Calculated properties

compound, symmetry, functional, result
Cs3CaGe2Cl9, P-3m1, r²SCAN+rVV10 shifted to the HSE06 gap, refractive index at long wavelengths 1.95; electronic permittivity 3.79; refractive index at 589 nm 2.03; birefringence at long wavelengths 0.008; birefringence at 589 nm 0.012; Abbe number 13
Rb2PbNiBr6, "Fm-3m, cubic", r²SCAN+U+rVV10 shifted to the HSE06 gap, refractive index at long wavelengths 2.03; electronic permittivity 4.14; refractive index at 589 nm 2.18; Abbe number 6.4; onset of direct absorption at 1 per μm 2.81 eV; calculated onset above band gap 0.13 eV
ScAsSe, Pnma, r²SCAN shifted to the HSE06 gap, refractive index at long wavelengths 4.16; electronic permittivity 17.3; refractive index at 589 nm 4.59; birefringence at long wavelengths 0.709; birefringence at 589 nm 1.098; onset of direct absorption at 1 per μm 1.11 eV
Fe(NH3)2PO4, P21/c, r²SCAN+U shifted to the HSE06 gap, refractive index at long wavelengths 1.70; electronic permittivity 2.90; refractive index at 589 nm 1.74; birefringence at long wavelengths 0.038; birefringence at 589 nm 0.052; Abbe number 25